Computed values

With B3LYP-D4/C-PCM, we obtain for the second transition state in the aqueous cleavage of the Si-O bond of SiF3-OH by H3PO4 with H3O⁺ (3 further explicit waters, etchant at 1 mol/L, its parts already together, associative path; at this point: H transfer) a length of the Si–O bond to the leaving group of 1.782 Å and an imag. freq. (abs. value) of 500 cm⁻¹.

Calculations on the second transition state in the aqueous cleavage of the Si-O bond of Si(NH2)(OH)2-OSiH3 (a cluster model of silicon oxynitride) by HF2⁻ with NH4⁺ (3 further explicit waters, etchant at 1 mol/L, its parts already together, associative path; at this point: Si-F forms) with B3LYP-D4/C-PCM yield a length of the Si–O bond to the leaving group of 1.680 Å, an imag. freq. (abs. value) of 104 cm⁻¹, a d(Si–F) of the forming bond of 2.528 Å and an angle between the forming bond and the leaving-group bond of 167 °.

With B3LYP-D4/C-PCM, we obtain for the first transition state in the aqueous cleavage of the Si-O bond of Si(OSiH3)(OH)2-OH (a cluster model of SiO2) by two HF (3 further explicit waters, etchant at 1 mol/L, its parts already together, associative path; at this point: Si-F forms and H transfer) a length of the Si–O bond to the leaving group of 1.646 Å, an imag. freq. (abs. value) of 144 cm⁻¹, a d(Si–F) of the forming bond of 2.168 Å and an angle between the forming bond and the leaving-group bond of 83 °.

Calculations on TS2 (aqueous Si–O cleavage by OH⁻, SiF3-OSi(OH)3 cluster model of SiO2) (2 further explicit waters, etchant at 1 mol/L, associative path; at this point: Si-O forms) with B3LYP-D4/C-PCM yield a length of the Si–O bond to the leaving group of 1.682 Å, an imag. freq. (abs. value) of 44 cm⁻¹, a d(Si–O) of the forming bond of 2.420 Å and an angle between the forming bond and the leaving-group bond of 177 °.

With B3LYP-D4/C-PCM, we obtain for the first intermediate in the aqueous cleavage of the Si-O bond of Si(OH)3-OB(OH)3⁻ (a cluster model of borosilicate glass) by HF2⁻ with NH4⁺ (3 further explicit waters, etchant at 1 mol/L, its parts already together, associative path; at this point: adduct) a length of the Si–O bond to the leaving group of 1.643 Å, a length of the new Si-F bond of 1.805 Å and an angle between the newly formed bond and the leaving-group bond of 88 °.

With B3LYP-D4/C-PCM, we obtain for the intermediate in the aqueous cleavage of the Si-O bond of Si(OSiH3)F2-OSiH3 (a cluster model of SiO2) by OH⁻ (no further explicit waters, etchant at 1 mol/L, associative path; at this point: adduct) a length of the Si–O bond to the leaving group of 1.671 Å.

With B3LYP-D4/C-PCM, we obtain for the second transition state in the aqueous cleavage of the Si-O bond of Si(OSiH3)2(OH)-OH (a cluster model of SiO2) by HF with HCl (3 further explicit waters, etchant at 1 mol/L, its parts already together, associative path; at this point: Si-O breaks) a length of the Si–O bond to the leaving group of 2.299 Å and an imag. freq. (abs. value) of 134 cm⁻¹.

With B3LYP-D4/C-PCM, we obtain for the second transition state of F⁻ attack on the SiO2 model cluster Si(OSiH3)F2-OSiH3 in aqueous solution (Si–O cleavage pathway) (2 further explicit waters, etchant at 1 mol/L, associative path; at this point: Si-O forms) a length of the Si–O bond to the leaving group of 1.711 Å, an imag. freq. (abs. value) of 70 cm⁻¹, a d(Si–O) of the forming bond of 2.710 Å and an angle between the forming bond and the leaving-group bond of 77 °.

Calculations on the intermediate in the aqueous cleavage of the Si-O bond of Si(OH)2-O in the ring Si(OH)2O(SiH2O) (a cluster model of strained SiO2) by two HF (3 further explicit waters, etchant at 1 mol/L, its parts already together, associative path; at this point: adduct) with B3LYP-D4/C-PCM yield a length of the Si–O bond to the leaving group of 1.881 Å, a length of the new Si-F bond of 1.659 Å and an angle between the newly formed bond and the leaving-group bond of 173 °.

With B3LYP-D4/C-PCM, we obtain for the first transition state in the aqueous cleavage of the Si-O bond of Si(OH)2F-OSi(OH)3 (a cluster model of SiO2) by HF2⁻ (4 further explicit waters, etchant at 1 mol/L, associative path; at this point: Si-F forms and H transfer) a length of the Si–O bond to the leaving group of 1.623 Å, an imag. freq. (abs. value) of 187 cm⁻¹, a d(Si–F) of the forming bond of 2.252 Å and an angle between the forming bond and the leaving-group bond of 85 °.

Calculations on the product complex of the gas-phase ligand exchange Cu(P(CH3)3)(acac) + SiH2Cl2 → Cu(P(CH3)3)Cl + SiH2ClOC(CH3)(CHC(CH3)(O)) (singlet; acac: acetylacetonate) with ωB97X-D3(BJ) yield a Si–O distance (bond formed in the reaction) of 1.72 Å and a Mayer bond order of the Si–O bond formed in the reaction of 1.50.

Calculations on the first transition state in the aqueous cleavage of the Si-O bond of Si(OH)3-OB(OH)2 (a cluster model of borosilicate glass) by two HF (3 further explicit waters, etchant at 1 mol/L, its parts already together, associative path; at this point: Si-F forms and 3 H transfers) with B3LYP-D4/C-PCM yield a length of the Si–O bond to the leaving group of 1.666 Å, an imag. freq. (abs. value) of 182 cm⁻¹, a d(Si–F) of the forming bond of 2.243 Å and an angle between the forming bond and the leaving-group bond of 179 °.

With B3LYP-D4/C-PCM, we obtain for the first intermediate in the aqueous cleavage of the Si-O bond of Si(CH3)F2-OSiH3 (a cluster model of a low-k organosilicate) by HF with H3O⁺ (3 further explicit waters, etchant at 1 mol/L, its parts already together, associative path; at this point: adduct) a length of the Si–O bond to the leaving group of 1.697 Å.

Calculations on the third transition state in the aqueous cleavage of the Si-O bond of Si-OH at a corner of the cube Si8O12, whose other corners bear H (a cluster model of SiO2) by HF (3 further explicit waters, etchant at 1 mol/L, associative path; at this point: Si-O breaks) with B3LYP-D4/C-PCM yield a length of the Si–O bond to the leaving group of 2.242 Å and an imag. freq. (abs. value) of 126 cm⁻¹.

With B3LYP-D4/C-PCM, we obtain for the second intermediate in the aqueous cleavage of the Si-O bond of SiF3-OAl(OH)2(H2O) (a cluster model of a silicate of Al) by water (3 further explicit waters, in pure water, associative path; at this point: adduct) a length of the Si–O bond to the leaving group of 1.796 Å.

Calculations on the first transition state in the aqueous cleavage of the Si-O bond of Si(OH)2-O in the ring Si(OH)2O(SiH2O) (a cluster model of strained SiO2) by H2PO4⁻ (3 further explicit waters, etchant at 1 mol/L, associative path; at this point: Si-O forms) with B3LYP-D4/C-PCM yield a length of the Si–O bond to the leaving group of 1.690 Å, an imag. freq. (abs. value) of 60 cm⁻¹, a d(Si–O) of the forming bond of 2.686 Å and an angle between the forming bond and the leaving-group bond of 166 °.